Simulation summary

| crystal | symmetry | case | functional | result |
|---|---|---|---|---|
| Sr2FeO4 | I4/mmm | (110) surface, ending in half a plane of O over Sr2FeO2 | DFT-r2SCAN | γ_surf 0.8 J/m^2 |
| Bi₂InS₄Cl(101̄) slab | C2/m | top layer S, then S and Bi, from the bulk band edges | DFT-HSE06 | ionization potential 7.1 eV |